- hexagonal iron monoboride (space group P-6m2): r²SCAN (remark: the magnetic order is undecided) magnetic moment 0.00 Bohr magnetons per atom; vs experiment: FeB (FeB type, Pnma): saturation moment per atom = 0.56 μB (bulk magnetic measurements)
- Li2CuPb (space group F-43m): r²SCAN magnetic moment 0.00 Bohr magnetons per atom
- tetragonal NaBeAs (space group P4/nmm): HSE06 magnetic moment 0.00 Bohr magnetons per atom
- trigonal Ag2Al3 (space group P-3m1): r²SCAN magnetic moment 0.00 Bohr magnetons per atom
- trigonal Mo2PoO8 (space group P3m1): r2SCAN+D4 magnetic moment 0.00 Bohr magnetons per atom
- tetragonal BIBO (space group I-42d): r²SCAN magnetic moment 0.00 Bohr magnetons per atom
- PaMnB2 (space group Pnma): r²SCAN magnetic moment 0.00 Bohr magnetons per atom
- trigonal Ba2H3Cl (space group P-3m1): r²SCAN magnetic moment 0.00 Bohr magnetons per atom
- rhombohedral sodium azide (space group R-3m): r2SCAN+rVV10 magnetic moment 0.00 Bohr magnetons per atom
- hexagonal Ra3Pd2PtHg3 (space group P-62m): r²SCAN magnetic moment 0.00 Bohr magnetons per atom
- orthorhombic Ca2Hg (space group Pnma): r2SCAN+rVV10 magnetic moment 0.00 Bohr magnetons per atom
- monoclinic Ba6(Te2O6)(TeO3)2Br4 (space group C2/m): r2SCAN+rVV10 magnetic moment 0.00 Bohr magnetons per atom